{"compound": "mercurous sulfate", "space_group": "P2/c, no. 13", "method": "r²SCAN+D4", "mean electron effective mass [m_e]": 0.41}
{"compound": "PrB2C2", "space_group": "P4/mbm, no. 127", "method": "r²SCAN+rVV10", "remark": "4f moments left out", "net magnetic moment [μB/atom]": 0.00}
{"compound": "Ga5Si11As4", "space_group": "P-4m2, no. 115", "method": "r2SCAN", "net magnetic moment [μB/atom]": 0.00}
{"compound": "3R-niobium disulfide", "method": "r2SCAN", "volume [Å³/atom]": 20.7}
{"compound": "Ba2O(O2)", "space_group": "P4mm, no. 99", "method": "r2SCAN", "static dielectric constant": 16.7}
{"compound": "cesium borohydride", "space_group": "P4_2/nmc, no. 137", "method": "r²SCAN+rVV10", "formation energy [eV/atom]": -0.47, "experiment": "CsBH4 (Fm-3m): formation enthalpy -63 kcal/mol, or -0.455 eV/atom"}
{"compound": "NbMoB2", "space_group": "Amm2, no. 38", "method": "r2SCAN", "volume [Å³/atom]": 10.8}
{"compound": "iron dioxide", "space_group": "Ima2, no. 46", "method": "r2SCAN", "formation energy [eV/atom]": -1.13}
{"compound": "Zr2TiN3", "space_group": "I4/mmm, no. 139", "method": "PBEsol", "phonon-limited resistivity at 300 K along the best direction [μΩ cm]": 22.91, "ratio of the highest to the lowest resistivity by direction": 1.20, "resistivity at 300 K of a square wire 8 nm wide [μΩ cm]": 31.3}
{"compound": "GaCl3", "space_group": "C2/m", "method": "HSE06", "calculated least direct gap [eV]": 5.46}
{"compound": "Rb4HgAs2", "space_group": "R-3m, no. 166", "method": "r2SCAN", "density [g/cm³]": 3.84, "energy above competing phases [meV/atom]": -99, "cohesive energy [eV/atom]": 1.86}
{"compound": "ordered Hf0.5Zr0.5Se2S", "space_group": "Pm, no. 6", "method": "r²SCAN, of the electrons alone", "refractive index": 3.032, "birefringence": 1.028}